DFT results

* Ca6Sn2ON (Fm-3m): r²SCAN PDOS(E<sub>F</sub>) of calcium 3d orbitals per eV per atom of Ca 0.29, PDOS(E<sub>F</sub>) of tin 5s orbitals per eV per atom of Sn 0.006, PDOS(E<sub>F</sub>) of tin 5p orbitals per eV per atom of Sn 1.37, PDOS(E<sub>F</sub>) of oxygen 2p orbitals per eV per atom of O 0.032, PDOS(E<sub>F</sub>) of nitrogen 2p orbitals per eV per atom of N 0.090
* PtAg2Au9 (P4/mmm): r²SCAN PDOS(E<sub>F</sub>) of platinum 5d orbitals per eV per atom of Pt 0.25, PDOS(E<sub>F</sub>) of silver 4d orbitals per eV per atom of Ag 0.031, PDOS(E<sub>F</sub>) of gold 5d orbitals per eV per atom of Au 0.080
* LaBa<sub>3</sub>O<sub>4</sub> (C2/m, monoclinic): r²SCAN PDOS(E<sub>F</sub>) of barium 5d orbitals per eV per atom of Ba 0.45, PDOS(E<sub>F</sub>) of lanthanum 5d orbitals per eV per atom of La 0.28, PDOS(E<sub>F</sub>) of lanthanum 4f orbitals per eV per atom of La 0.048, PDOS(E<sub>F</sub>) of oxygen 2p orbitals per eV per atom of O 0.019
* Pd<sub>6</sub>TiSc<sub>5</sub> (Immm, orthorhombic): r²SCAN PDOS(E<sub>F</sub>) of scandium 3d orbitals per eV per atom of Sc 0.80, PDOS(E<sub>F</sub>) of titanium 3d orbitals per eV per atom of Ti 1.60, PDOS(E<sub>F</sub>) of palladium 4d orbitals per eV per atom of Pd 0.22
* Bi<sub>2</sub>Ni<sub>3</sub> (Ibam, orthorhombic): r²SCAN PDOS(E<sub>F</sub>) of nickel 3d orbitals per eV per atom of Ni 1.05, PDOS(E<sub>F</sub>) of bismuth 6s orbitals per eV per atom of Bi 0.027, PDOS(E<sub>F</sub>) of bismuth 6p orbitals per eV per atom of Bi 0.51
* CuPt<sub>3</sub>Sr<sub>2</sub>Sb<sub>4</sub> (P-4m2, tetragonal): r²SCAN PDOS(E<sub>F</sub>) of strontium 4d orbitals per eV per atom of Sr 0.24, PDOS(E<sub>F</sub>) of platinum 5d orbitals per eV per atom of Pt 0.28, PDOS(E<sub>F</sub>) of copper 3d orbitals per eV per atom of Cu 0.11, PDOS(E<sub>F</sub>) of antimony 5s orbitals per eV per atom of Sb 0.055, PDOS(E<sub>F</sub>) of antimony 5p orbitals per eV per atom of Sb 0.40
* CoNi2InC (P4/mmm): r²SCAN PDOS(E<sub>F</sub>) of cobalt 3d orbitals per eV per atom of Co 0.78, PDOS(E<sub>F</sub>) of nickel 3d orbitals per eV per atom of Ni 0.41, PDOS(E<sub>F</sub>) of indium 5s orbitals per eV per atom of In 0.045, PDOS(E<sub>F</sub>) of indium 5p orbitals per eV per atom of In 0.14, PDOS(E<sub>F</sub>) of carbon 2p orbitals per eV per atom of C 0.29
* Pt<sub>15</sub>Mg<sub>4</sub>Y (P4/mmm, tetragonal): r²SCAN PDOS(E<sub>F</sub>) of yttrium 4d orbitals per eV per atom of Y 0.42, PDOS(E<sub>F</sub>) of platinum 5d orbitals per eV per atom of Pt 0.90
* Rh<sub>3</sub>SrP<sub>3</sub> (C2/m, monoclinic): r²SCAN PDOS(E<sub>F</sub>) of strontium 4d orbitals per eV per atom of Sr 0.32, PDOS(E<sub>F</sub>) of rhodium 4d orbitals per eV per atom of Rh 0.38, PDOS(E<sub>F</sub>) of phosphorus 3p orbitals per eV per atom of P 0.28
* Rh<sub>9</sub>Sr<sub>2</sub>B<sub>6</sub> (P6/mmm, hexagonal): r²SCAN PDOS(E<sub>F</sub>) of strontium 4d orbitals per eV per atom of Sr 0.061, PDOS(E<sub>F</sub>) of rhodium 4d orbitals per eV per atom of Rh 0.29, PDOS(E<sub>F</sub>) of boron 2p orbitals per eV per atom of B 0.13
* Al<sub>7</sub>Ag (R-3m, rhombohedral): r²SCAN PDOS(E<sub>F</sub>) of silver 4d orbitals per eV per atom of Ag 0.055, PDOS(E<sub>F</sub>) of aluminum 3p orbitals per eV per atom of Al 0.24
* GaLaGe<sub>2</sub> (P4/mmm, tetragonal): r²SCAN PDOS(E<sub>F</sub>) of lanthanum 5d orbitals per eV per atom of La 0.28, PDOS(E<sub>F</sub>) of lanthanum 4f orbitals per eV per atom of La 0.13, PDOS(E<sub>F</sub>) of gallium 4s orbitals per eV per atom of Ga 0.098, PDOS(E<sub>F</sub>) of gallium 4p orbitals per eV per atom of Ga 0.19, PDOS(E<sub>F</sub>) of germanium 4s orbitals per eV per atom of Ge 0.033, PDOS(E<sub>F</sub>) of germanium 4p orbitals per eV per atom of Ge 0.37